[DFT (r2SCAN)] WSc2Ba3O9 [No. 164]: electron effective mass m* = 0.83 m0
[LDA (VWN)] cubic perovskite CsHgF3 [Pm-3m], -1.2% biaxial strain in the (111) plane: electron effective mass m* = 0.31 m0
[DFT (PBEsol)] SrCd3C4N8 [R-3m]: electron effective mass m* = 0.61 m0
[r²SCAN+D3(BJ)] Sc2InGaO6 [P-3m1]: electron effective mass m* = 0.32 m0
[r²SCAN+SOC] Li2CsAsBr6 [No. 148]: electron effective mass m* = 1.25 m0
[DFT (r2SCAN)] VLi3S3Se [No. 160]: electron effective mass m* = 2.22 m0
[optB86b-vdW] PbLi2F6 [No. 162]: electron effective mass m* = 0.88 m0
[hybrid DFT (HSE06)] CaSrOTe [No. 186]: electron effective mass m* = 0.36 m0
[DFT (r2SCAN)] Bi2Au3K2Cs [No. 166]: electron effective mass m* = 0.23 m0
[GLLB-SC] Ti2CN4 [No. 164]: electron effective mass m* = 1.06 m0
[DFT (r2SCAN)] SnSc2GeO7 [No. 8]: electron effective mass m* = 0.52 m0
[SCAN] Hf3SSe5 [No. 157]: electron effective mass m* = 0.50 m0